When gaseous SrCl (name: strontium monochloride) is calculated with binary-encounter-Bethe (BEB) theory on G0W0 levels//ωB97X-D3(BJ) (remark: not checked against measurements), the electron collisional ionisation rate coefficient in a Maxwellian plasma with kT_e = 2 eV is 3e-15 m³/s, the electron collisional ionisation rate coefficient in a Maxwellian plasma with kT_e = 3 eV is 1.1e-14 m³/s, the electron collisional ionisation rate coefficient in a Maxwellian plasma with kT_e = 5 eV is 3.8e-14 m³/s and the electron collisional ionisation rate coefficient in a Maxwellian plasma with kT_e = 10 eV is 1.1e-13 m³/s.
When a C atom (in C4H12O4Ti; bonded to 3 H and O; one of 4 alike) of reacted Ti(OMe)4 (turned into C4H12ClO4Ti (with Cl from the slab, on Si)) on Cl-terminated Si(100)-(2×1) (one Cl per dimer atom) (at a coverage of 0.85/nm²) is calculated with r²SCAN ΔSCF on r²SCAN+rVV10 geometries (remark: its lab check passed, but had no case like this; other products may be lower), the binding energy Eb of the carbon 1s level with respect to the vacuum level of the surface without adsorbates (calibrated to one measured line) is 291.86 eV.